Simulation summary

1. ordered W$_{0.5}$Mo$_{2.5}$Al (P-4m2, No. 115): r2SCAN atomic volume 15.2 Å³ per atom
2. In$_{4}$Sn$_{3}$O$_{12}$ (01-1) surface (P1, No. 1), outermost layer 2 O, subsurface O, O and O, from the bulk band edges: HSE06 conduction band minimum below the vacuum level 5.30 eV
3. Sr$_{2}$GdRuO$_{6}$ (10-1) surface (P2$_{1}$/c, No. 14), outermost layer O, subsurface O and O: r2SCAN position of filled surface states above the valence band edge 0.14 eV, average surface stress (f$_{xx}$ + f$_{yy}$)/2 (positive in tension) 0.9 N/m
4. La$_{2}$W$_{2}$O$_{9}$ (P-1, No. 2), lanthanum vacancy migration, ion charge: 3, path: the easiest: r²SCAN on a learned potential's paths diffusion energy barrier 3.03 eV